Simulation summary

## hydroxylated α-cristobalite SiO2(101) with 4.9 single silanols per nm², reaction O-H* + SiH3(NSi2H6) → O-SiH3* + disilazane (first ligand exchange), 1.63 nm² slab cell
RPBE//r2SCAN+rVV10 results
remark: not checked against measurements
reactant adsorption energy (negative if bound): 0.19 eV
reaction energy ΔE, separated reactants → separated products: -0.40 eV
reaction energy excluding product desorption (separated reactants to adsorbed products): -0.15 eV
desorption energy of the volatile product: -0.24 eV

## silicon (111) surface with one Si–H bond per top-layer atom, reaction Si-H* + SiH2(NEt2)2 → Si-SiH2(NEt2)* + HNEt2 (ligand exchange on a hydrogen-ended surface), periodic cell with a 1.15 nm² cross section
rev-vdW-DF2//r2SCAN+rVV10 results
remark: not checked against measurements
E_ads before reaction (negative = bound): -0.60 eV
overall reaction energy ΔE (isolated reactants → isolated products): 0.13 eV
ΔE from infinitely separated reactants to infinitely separated products for the best of the sites tested: 0.07 eV
energy change on going from infinitely separated reactants to surface-bound products, before any desorb: -0.25 eV
energy of desorption of the volatile reaction product: 0.38 eV